Calculated properties

Q: What does r²SCAN give for Pb2Pa2O7 (Cmmm)?
A: The formation energy from the elements is -2.92 eV per atom.

Task: estimate the r²SCAN0 result for monoclinic Ag₈Bi₇IrF₃₂ (C2/m) (NM calculation).
Answer: formation energy from the elements -2.08 eV per atom

Q: What does r²SCAN give for monoclinic Hf₅TaC₆ (C2/m)?
A: The formation energy from the elements is -1.05 eV per atom.

Task: estimate the r²SCAN result for hexagonal MnAl₃ (P6̄m2).
Answer: formation energy from the elements -0.16 eV per atom
As measured, MnAl3 (phase not stated) has a formation enthalpy of -15.3 kcal/mol, or -0.166 eV/atom (298 K).

Q: What does r²SCAN give for Mg8GaIr7F48 (R-3)?
A: The formation energy from the elements is -2.56 eV per atom.

Q: What does r²SCAN+rVV10 give for monoclinic AcSnSe₃ (P2₁/c)?
A: The formation energy from the elements is -1.34 eV per atom.

Task: estimate the r²SCAN result for orthorhombic SrPt₅Si₂ (Immm).
Answer: formation energy from the elements -0.87 eV per atom

Q: What does r²SCAN give for hexagonal Dy₂InSe (P6₃/mmc)?
A: The formation energy from the elements is -1.26 eV per atom.